Computed values

Crystal  Symmetry  Theory  Magnetic moment per atom [μB per atom]
GaBiO₂  P2₁  r²SCAN+rVV10  0.0